Calculated properties

## MgP2Sr2 (space group P2_1/c)
r2SCAN+rVV10 results
calculated bandgap energy: 2.0 eV

## Ca4OSb2 (space group P2_1/m)
HSE06 results
calculated bandgap energy: 1.1 eV

## As6Hf2Ru7Sc2 (space group Fmmm)
r2SCAN results
calculated bandgap energy: 0.0 eV

## AsPdSm (space group P-62m)
PBE results
remark: 4f levels left out
calculated bandgap energy: 0.0 eV

## BaCuTe3Y (space group Cmcm)
DD-r2SCANH with spin-orbit coupling results
calculated bandgap energy: 1.2 eV

## P3RhSi3 (space group Cm)
HSE06 results
calculated bandgap energy: 1.5 eV

## CrF6KPd (space group R3)
r2SCAN+U results
calculated bandgap energy: 2.1 eV

## Ag2BaSb4 (space group Fddd)
r2SCAN results
calculated bandgap energy: 0.0 eV

## K3NaO2 (space group R-3m)
HSE06 results
calculated bandgap energy: 2.9 eV

## GeNbSb (space group P4/nmm)
PBE results
calculated bandgap energy: 0.0 eV

## ordered K0.5Na0.5VN2 (space group P2_1/m)
r2SCAN+rVV10 results
calculated bandgap energy: 0.1 eV

## Lu3O10Tl5Y2 (space group C2/m)
HSE06+D3 results
calculated bandgap energy: 2.4 eV